First-principles data

NiRh₂Pt₉ in P4/mmm; r2SCAN; ΔHf: -0.04 eV/atom
Rb₃NaPb₂F₉ in P3̄m1; r2SCAN; light transmittance τv of a 10 nm layer: 97 %; width of the hyperbolic region: 0.47 eV; mean imaginary part of the interband dielectric function from 800 to 2500 nm: 1.1
KZn2(BO3)Br2 in R32; r2SCAN; electron DOS mass mde: 0.45 m₀; 300 K effective density of conduction-band states NC: 7.5e+18 per cm³; energy separation to the next conduction band: 2.35 eV; hole mass: 2.4 m₀; hole DOS mass mdh: 5.8 m₀; hole effective density of states (Nv) at 300 K: 3.5e+20 per cm³
Sc₄HfGa₅ in P4/mmm; r2SCAN; mean imaginary part of the interband dielectric function from 800 to 2500 nm: 27
La₂MgN₂I₂ in I4/mmm; r2SCAN+rVV10 shifted to the HSE06 gap; long-wavelength limit of the optical refractive index n∞: 2.40; ε_inf: 5.77; n(589 nm): 2.57; long-wavelength Δn: 0.049; Δn at 589 nm: 0.049; photon energy at which the direct absorption coefficient reaches 1 μm⁻¹: 2.25 eV
Cs₂IrCl₆ in Fm3̄m; HSE06; computed electronic band gap: 1.29 eV
K₂Pb₂Te₂S in C2/m; r2SCAN+rVV10; ΔHf: -0.78 eV/atom
Cs₂NiTe₂ in Immm; HSE06; computed direct band gap: 2.39 eV; computed energy gap including spin-orbit interaction: 1.48 eV; computed Eg^dir (with SOC): 2.35 eV
LiCuRuF6 in Pc; r2SCAN; absolute value of eQV_zz/h at the copper nucleus: 101 MHz; highest pure quadrupole resonance frequency of copper: 50.6 MHz; ruthenium electric field gradient (Vzz): -16.7 ×10²¹ V/m²; Ru quadrupolar asymmetry parameter ηQ: 0.22; absolute value of eQV_zz/h at the ruthenium nucleus: 186 MHz; highest pure quadrupole resonance frequency of ruthenium: 55.3 MHz
MnRh₂Cu in P4/mmm; r2SCAN; Mn magnetic moment: 3.61 μ_B; Rh magnetic moment: 0.18 μ_B; Cu magnetic moment: 0.14 μ_B
Cr₂MnGeN in Pmm2; r2SCAN; average QTAIM atomic volume of Cr: 11.0 Å3; average QTAIM atomic volume of Mn: 11.0 Å3; average QTAIM atomic volume of Ge: 21.0 Å3; average QTAIM atomic volume of N: 9.9 Å3
Y2CoIr4Si3 in P-4m2; r2SCAN; computed electronic band gap: 0.00 eV
Sc₆InGa in P4/mmm; r2SCAN; ε2 at 0.5 eV excluding the intraband (Drude) term: 53; ε2 at 0.75 eV excluding the intraband (Drude) term: 35; ε2 at 1 eV excluding the intraband (Drude) term: 30; ε2 at 1.25 eV excluding the intraband (Drude) term: 31; ε2 at 1.5 eV excluding the intraband (Drude) term: 26; ε2 at 2 eV excluding the intraband (Drude) term: 16
C₁₀H₂N₄O₈Pb₃ in C2/c; HSE06; computed electronic band gap: 4.19 eV
VNi₆Sn in P4/mmm; r2SCAN; N(EF) with SOC: 0.60 per eV per atom
TaNb₃Mo in P1̄; r2SCAN; tantalum electric field gradient (Vzz): 1.92 ×10²¹ V/m²; Ta quadrupolar asymmetry parameter ηQ: 0.91; absolute value of eQV_zz/h at the tantalum nucleus: 147 MHz; highest pure quadrupole resonance frequency of tantalum: 28.6 MHz